Calculated properties

With MACE-MPA-0 (machine-learned potential), we obtain for RhNi2Mg3 in P4/mmm, No. 123 a lowest ω_opt(Γ) (< 0 if imaginary) of 104.4 cm⁻¹.